short-circuited Mo(110)/Hf0.5Zr0.5O2(001)/Mo(110) capacitor with a polar Pca2_1 film, 8 cation planes thick, ordered alloy, bcc Mo strained to fit the film, abrupt single-domain model, polarization counted from cubic fluorite, with 1/2 F added for each outermost cation at its top interface, polarized away from the top interface, at the interface that the polarization points away from by r2SCAN+rVV10 (remark: not checked against measurements) → areal density of contacts from the film's O to the electrode's Mo 18.9 per nm², shortest length of contacts from the film's O to the electrode's Mo 2.09 Å, mean length of contacts from the film's O to the electrode's Mo 2.18 Å, areal density of contacts from the film's F to the electrode's Mo 3.8 per nm², shortest length of contacts from the film's F to the electrode's Mo 2.19 Å, mean length of contacts from the film's F to the electrode's Mo 2.31 Å